First-principles data

hybrid DFT (HSE06) gives Cd₂Mn₃O₈ (space group C2/m, no. 12) (remark: not the ground state) a shortest distance between two atoms of 1.842 Å.

hybrid DFT (HSE06) predicts that Mg2Si3O8 (space group C2/m) has a shortest distance between two atoms of 1.731 Å.

DFT (r2SCAN) predicts that CoTiRhSe₄ (space group Cm, no. 8) has a shortest distance between two atoms of 2.429 Å.

DFT (r2SCAN) predicts that HfGeN₂O (space group Cc, no. 9) has a shortest distance between two atoms of 1.763 Å.

hybrid DFT (HSE06) gives monoclinic ZrO2 (space group P21/c) a shortest distance between two atoms of 2.046 Å.

DFT (PBEsol) gives a (101̄0)-oriented surface of Fe (space group P6/mmm, no. 191) (4.5 Å film) (remark: doubtful) a shortest distance between two atoms of 2.365 Å.

DFT (r2SCAN) gives Hf₂S₃ (space group C2/m, no. 12) a shortest distance between two atoms of 2.503 Å.

DFT (PBEsol) predicts that Y2Fe2CSn2 (space group C2/m) has a shortest distance between two atoms of 1.748 Å.

hybrid DFT (HSE06) gives Mg₂HfO₄ (space group C2/m, no. 12) a shortest distance between two atoms of 1.956 Å.

DFT (r2SCAN) gives Cd₂Hg₂STe₃ (space group Cm, no. 8) a shortest distance between two atoms of 2.535 Å.

hybrid DFT (HSE06) predicts that Mg₃MoN₄ (space group C2/m, no. 12) has a shortest distance between two atoms of 1.826 Å.

DFT (r2SCAN) gives Cu₂InSi (space group P2₁/m, no. 11) a shortest distance between two atoms of 2.403 Å.

DFT (r2SCAN) gives YAgS₂ (space group C2, no. 5) a shortest distance between two atoms of 2.621 Å.

DFT (r2SCAN) gives Sr₂Ni₂As₂N (space group C2/m, no. 12) a shortest distance between two atoms of 1.797 Å.

DFT (r2SCAN) predicts that the (110) surface of LaNiBi (space group F-43m) (4.7 Å film) (remark: doubtful: two programs disagree under PBEsol) has a shortest distance between two atoms of 2.372 Å.

DFT (r2SCAN) predicts that CsThS2F (space group P21/m) has a shortest distance between two atoms of 2.187 Å.

DFT (r2SCAN) gives Ag₈Zn₂Ga (space group C2/m, no. 12) a shortest distance between two atoms of 2.725 Å.

DFT (r2SCAN) predicts that PdPtAs₄ (space group P2₁/c, no. 14) has a shortest distance between two atoms of 2.416 Å.

DFT (r2SCAN) gives ordered Si₁.₅Ge₀.₅C (space group Cm, no. 8) a shortest distance between two atoms of 1.572 Å.

hybrid DFT (HSE06) predicts that HgZn₃SSe₃ (space group Cm, no. 8) has a shortest distance between two atoms of 2.356 Å.

DFT (r2SCAN) predicts that Ba₄Ag₂O (space group P2₁/m, no. 11) has a shortest distance between two atoms of 2.485 Å.

DFT (r2SCAN) gives TaNb₁₀ (space group C2/m, no. 12) a shortest distance between two atoms of 2.841 Å.

DFT (r2SCAN) predicts that TiV₄Cr (space group C2/m, no. 12) has a shortest distance between two atoms of 2.465 Å.

DFT (r2SCAN) predicts that BaPt2Sb2 (space group C2/m) has a shortest distance between two atoms of 2.708 Å.